Simulation summary

We ran optB88-vdW on rev-vdW-DF2 geometries on an ordered monolayer of the amine C4H11N (R-NH2 → RNH2*, R = butyl) on bare Rh(111) surface (remark: this kind of calculation missed its lab check) and found that its surface density that minimises the energy per adsorbed molecule (4.02, 4.6 and 5.36 compared) is 4.02 molecules/nm².
We ran rev-vdW-DF2 on the band of the bend of OH bonded to Hf and Zr (the higher in wavenumber of 2 such; one mode per cell) at the reacting site after the step O-H* + ZrCl4 → O-ZrCl3* + HCl on (-111) facet of monoclinic HfO2 hydroxylated to 2.3 terminal and 2.3 bridging OH sites per nm² (slab model with a cell area of 1.3 nm²) (remark: not checked against measurements; the product may have lower forms) and found that its infrared band strength per cell for out-of-plane polarisation is 62 km/mol.
We ran optB86b-vdW on r2SCAN geometries on Os migration by the vacancy mechanism in HfN [Fm-3m] (on Hf's site, paired with a vacancy of Hf) (remark: not checked against measurements; activation energies built on it missed their lab check) and found that its activation energy for migration in three dimensions is 2.89 eV and its E_saddle,max (solute hops) − E_min (solute–vacancy pair) is 2.89 eV.
When Ti-site-substituted PbTiO3 in the perovskite structure (6 Zr per 8 f.u.) (unstressed Cc phase, one quasi-random configuration, a ≤ b ≤ c in the pseudocubic frame) is calculated with PBEsol on r2SCAN+rVV10 geometries (remark: not checked against measurements), the mean Born dynamical charge of titanium in the a direction is 5.55 e, the average Born dynamical charge of Ti along b is 5.55 e, the avg. Ti Born effective charge (BEC, cc component) is 5.14 e, the mean Born dynamical charge of oxygen in the a direction is -3.14 e, the average Born dynamical charge of O along b is -3.14 e and the avg. O Born effective charge (BEC, cc component) is -3.05 e.
We ran r2SCAN on HSE06 geometries on a pair made of a hydrogen interstitial and a hydrogen interstitial in cubic yttrium(III) oxide (charge +1, spin 1/2, about C1 symmetry, nucleus: O with 4 Y at 2.21 to 2.33 Å, 2.55 Å from the atom with the most spin) (remark: this charge is never the stable one; in a test radical the isotropic part was over 25% off the all-electron value) and found that its ¹⁷O A_iso is -13.9 MHz and its electron–nuclear dipolar coupling constant T for ¹⁷O (A∥ = A_iso + 2T) is -9.30 MHz.
When the band of the O-H stretch of OH bonded to Zr (the 3rd highest in wavenumber of 3 such; one mode per cell) at the reacting site before the step Zr-O-H* + Hf(NMe2)4 → Zr-O-Hf(NMe2)3* + HNMe2 (earlier: ZrCl4 binds at O-H and loses Cl as HCl, then H2O replaces the grafted group's Cl with OH, releasing HCl (three times)) on α-cristobalite SiO2(101) with a single-silanol density of 4.9 nm⁻² (slab model with a cell area of 1.6 nm²) is calculated with r2SCAN+rVV10 (remark: not checked against measurements), the infrared band strength per cell for out-of-plane polarisation is 17 km/mol.
We ran RPBE//rev-vdW-DF2 on SiHCl2(ads) on Si-terminated t-MoSi2(112) (F precoverage = 14.5 nm⁻²) (periodic surface cell of 1.24 square nanometres) (remark: the same calculation in rev-vdW-DF2 missed its lab check on clean surfaces; the surface itself rearranges; the layer rearranges into a higher form than its reference, and a lower one may exist; an adsorbed state may be short-lived; the layer has a lower arrangement that the search missed; may include a further rebuilding of the surface) and found that its ΔE_f (vs. HCl(g), SiH4(g), H2(g)) is -0.12 eV and its ΔΔE_ads vs. clean surface (positive = weaker binding) is 1.79 eV.
When gaseous Fe(C2Me2)(CO)4 (name: (2-butyne)tetracarbonyliron) is calculated with binary-encounter-Bethe (BEB) theory on Hartree-Fock orbitals with an ωB97M-V threshold (remark: not checked against measurements; its ionization threshold is unsure), the ionization rate constant K_iz for Maxwellian electrons at T_e = 2 eV is 5.5e-16 m³/s, the ionization rate constant K_iz for Maxwellian electrons at T_e = 3 eV is 3.6e-15 m³/s, the ionization rate constant K_iz for Maxwellian electrons at T_e = 5 eV is 2.2e-14 m³/s and the ionization rate constant K_iz for Maxwellian electrons at T_e = 10 eV is 1.2e-13 m³/s.
We ran r2SCAN on r2SCAN+rVV10 geometries on the reaction Si-O + HBr → Si-Br + H-O of one molecule with one Si-O bond in fluorinated silica glass (SiOF) at 7 at.% F (simulated as Si36F8O68) (attack at the Si of one SiO4 unit, 1.63 Å bond picked for low final-state energy, leaving O shared by 2 Si with a bridging angle of 128°) (remark: the same calculation in r2SCAN+rVV10 missed its lab check on reaction energies; the glass is a bond-switching model) and found that its Δ_rE relative to the infinitely separated molecule and glass, negative if exoergic is 0.09 eV.
We ran LC-ωPBE-D3(BJ)/SMD//B3LYP-D4 on the aqueous cleavage of the Si-Ge bond of SiH2(GeH3)-GeH3 (a cluster model of SiGe) by OH⁻ (2 further explicit waters, etchant at 1 mol/L, associative path) (remark: this method missed its lab check; ωB97M-V's barriers for Ge and SiGe are far above those from measured etch rates) and found that its Gibbs free energy barrier at 25 °C (largest rise from the reactants or any preceding minimum) is 51.3 kJ mol⁻¹ and its common logarithm of the transition-state theory (TST) rate per bond per second in 1 molar etchant at 25 °C is 3.8.
When a Zn atom (bonded to 4 O; to 3 O without the defect; 3.40 Å from the defect) at interstitial H (charge -1; as H on metal; nearest metals Zn at 1.7 Å, Zn at 1.7 Å, Zn at 1.7 Å, Zn at 3.3 Å and Zn at 3.4 Å) in amorphous oxide of In and Zn in the atomic ratio 1:5 is calculated with r²SCAN (remark: such values missed their lab check; a learned potential made the glass; usually not the lowest form at this charge; the sign means little, as η is near 1), the electric quadrupole interaction constant C_Q(⁶⁷Zn) is -12.5 MHz and the asymmetry parameter of the nuclear quadrupole interaction is 0.90.
We ran HSE on a lithium-for-lead substitution in tetragonal perovskite lead titanium oxide and found that its distance between Li and its nearest neighbor O in the -1 charge state is 2.01 Å and its Li displacement from the ideal lattice site, charge state -1 is 0.96 Å.